Calculated properties

According to r2SCAN ΔSCF on r2SCAN+rVV10 geometries, a Si atom (in C6H16NSi; bonded to 2 H and N, and to O of the surface) of reacted SiH3(NiPr2) (split into C6H16NSi (on O) and H (on Mo)) on Mo(110) slab with a p(2×1) array of O adatoms in threefold-coordinated hollows (½ monolayer) (surface coverage 0.89 nm⁻²) (remark: not checked against measurements; other products may be lower) has a core-level Si 2p3/2 binding-energy shift (relative to Si bonded to 3 H and N in gaseous SiH3(NiPr2), after adding the adsorbate-free surface's work function) of -0.04 eV, an initial-state part of the Si 2p3/2 shift (relative to Si bonded to 3 H and N in gaseous SiH3(NiPr2), after adding the adsorbate-free surface's work function) of 1.75 eV and a final-state (screening) part of the Si 2p3/2 shift (relative to Si bonded to 3 H and N in gaseous SiH3(NiPr2), after adding the adsorbate-free surface's work function) of -1.79 eV.

At the scalar-relativistic r2SCAN level, an isolated pair of neutral Rb and Rh atoms (lowest electronic state found, head-on collision, by centre-of-mass energy) (remark: not checked against measurements) shows a distance of closest approach (at 1 eV) of 1.887 Å, a distance of closest approach (at 3 eV) of 1.776 Å, a distance of closest approach (at 10 eV) of 1.594 Å, a distance of closest approach (at 30 eV) of 1.384 Å, a distance of closest approach (at 100 eV) of 1.130 Å and a distance of closest approach (at 300 eV) of 0.905 Å.